PBE predicts that hexagonal La2Rh9B6 (P6/mmm) has a net magnetic moment μ of 0.0 μB/atom.
PBE0 predicts that rhombohedral CsAsF6 (cesium hexafluoroarsenate) (R-3) has a net magnetic moment μ of 0.0 μB/atom.
r2SCAN+rVV10 gives tetragonal KTcP (P4/nmm) (remark: the magnetic order is undecided) a net magnetic moment μ of 0.0 μB/atom.
r²SCAN gives LiInS2 (R-3m) a net magnetic moment μ of 0.0 μB/atom.
r²SCAN predicts that Y4RhCd (F-43m) has a net magnetic moment μ of 0.0 μB/atom.
r²SCAN predicts that MnFeNi4Ga2 (P4/mmm) has a net magnetic moment μ of 1.1 μB/atom.
r²SCAN predicts that tetragonal Ba2HfS4 (I4/mmm) has a net magnetic moment μ of 0.0 μB/atom.
r2SCAN+rVV10 predicts that IrSCl (P21/m) has a net magnetic moment μ of 0.0 μB/atom.
r²SCAN gives KPd3BiS2 (R-3m) a net magnetic moment μ of 0.0 μB/atom.
PBE predicts that cubic LiPd2Sn (Fm-3m) has a net magnetic moment μ of 0.0 μB/atom.
r²SCAN predicts that rhombohedral Ba3NbVO8 (R3m) has a net magnetic moment μ of 0.0 μB/atom.
r²SCAN gives orthorhombic FrAtBr (Cmmm) a net magnetic moment μ of 0.0 μB/atom.